OH- and H-passivated Si(100)-2×1 (one of each per dimer, OH lining one side of the row and H the other), N atom (in C6H18N3Sn; bonded to 2 C and Sn; one of 3 alike) of the adsorbed product of the step O-H* + Sn(NMe2)4 → O-Sn(NMe2)3* + HNMe2, coverage = 0.85/nm2 | r2SCAN+rVV10 (remark: the surface is metastable, as it has a lower form; the product may have lower forms) | N–C bond length: 1.45 Å | N–Sn bond length: 2.00 Å | height z (z = 0 at the top heavy atom of the adsorbate-free surface): 2.5 Å
amorphous Al2O3 surface at a coverage of 7.2 OH per nm², N atom (in C8H25N4Zr; bonded to 2 C and Zr; one of 3 alike) of reacted Zr(NMe2)4 (turned into C8H25N4Zr (with H from the slab, on O)), coverage = 0.45/nm2 | r2SCAN+rVV10 (remark: one small patch, and a learned potential made the glass; the surface is metastable, as it has a lower form; other products may be lower) | N–C bond length: 1.45 Å | N–Zr bond length: 2.06 Å | height z (z = 0 at the top heavy atom of the adsorbate-free surface): 2.0 Å
bare (10-10) face of GaN, N atom (bonded to 2 C and Ti; one of 2 alike) of intact adsorbed Ti(NMe2)4, coverage = 1.01/nm2 | r2SCAN+rVV10 (remark: partly dissociated, with a bond stretched by over 18%) | N–C bond length: 1.45 Å | N–Ti bond length: 1.92 Å | height z (z = 0 at the top heavy atom of the adsorbate-free surface): 3.5 Å
O(2×1)/Mo(110) with threefold-hollow adsorption at θ_O = 0.5, N atom (in C9H24N3Zr; bonded to 2 C and Zr; one of 2 alike) of reacted Zr(NEtMe)4 (split into C9H24N3Zr (on Mo and O) and C3H8N (on Mo)), coverage = 0.55/nm2 | r2SCAN+rVV10 (remark: other products may be lower) | N–C bond length: 1.46 Å | N–Zr bond length: 2.07 Å | height z (z = 0 at the top heavy atom of the adsorbate-free surface): 2.4 Å